ceria (CeO2), Sr_Ce center
functional: hybrid DFT (HSE06)
nearest-neighbour Sr–O distance, charge state +2: 2.44 Å
Δr(Sr) from the lattice site, q = +2: 0.00 Å
nearest-neighbour Sr–O distance, charge state 0: 2.45 Å
Δr(Sr) from the lattice site, q = 0: 0.06 Å
nearest-neighbour Sr–O distance, charge state -2: 2.51 Å
Δr(Sr) from the lattice site, q = -2: 0.00 Å